First-principles data

Task: estimate the r²SCAN on HSE06 geometries result for the F<sub>N</sub>–Zn<sub>Ga</sub> center in gallium nitride (GaN) (charge 0, spin 1/2, about C1 symmetry, nucleus: Ga with 4 N at 1.94 to 1.95 Å, 3.16 Å from the atom with the most spin) (remark: this charge is never the stable one; the isotropic part lacks core polarization; in a test radical the isotropic part was over 25% off the all-electron value).
Answer: isotropic hyperfine parameter a(⁶⁹Ga) 87.0 MHz and ⁶⁹Ga anisotropic hyperfine parameter b (A∥ = a + 2b) 3.33 MHz